Calculated properties

[HSE] C in Fd-3m, O on C's site next to a vacancy of C, charge +1, spin 1/2, about Cs symmetry, nucleus: C with 4 C at 1.54 to 1.57 Å, 4.39 Å from the atom with the most spin, mean of 2 alike (remark: may be spin-contaminated): isotropic ¹³C hyperfine coupling a = -19.6 MHz, axial ¹³C hyperfine coupling b (A∥ = a + 2b) = -3.35 MHz, net spin on the atom (in its Voronoi cell) = -0.027 electrons, net s spin on the atom (in its PAW sphere) = -0.003 electrons, net p spin on the atom (in its PAW sphere) = -0.018 electrons
[r2SCAN on HSE06 geometries] 4H-silicon carbide in P6₃mc, pair made of F on the C site and a C antisite on the Si site, 4H polytype, charge +2, spin 1/2, on the hexagonal site of Si and the quasi-cubic site of C, about Cs symmetry, nucleus: C with 3 C at 1.56 to 1.57 Å, part of the defect and with the most spin (remark: in a test radical the isotropic part was over 25% off the all-electron value): isotropic ¹³C hyperfine coupling a = 153 MHz, axial ¹³C hyperfine coupling b (A∥ = a + 2b) = 60.9 MHz